Crystal	Space group	Case	Theory	Result
LiBa4B3N6	Im-3m	-	r2SCAN0	theoretical energy band gap 4.23 eV
TiTaNbC3	P4mm	at the lattice parameters of VTaNbC3	DFT (PBEsol)	phonon-limited in-plane resistivity ρ_ab at room temperature 17.00 μΩ cm; c-axis resistivity due to electron-phonon scattering at room temperature 15.35 μΩ cm; EPC constant λ 0.582; electron MFP at room temperature 5.846 nm
Pt2SiGe2	Cm	-	PET-OMat-S (machine-learned potential)	wavenumber of the lowest-lying optical phonon at the Brillouin zone centre (negative if imaginary) 36.49 cm-1
Au6AgPd	Cmmm	-	HSE06 hybrid DFT	near-Fermi-level density of states (DOS, window half-width ≈ 0.2 eV) 0.264 states/eV per atom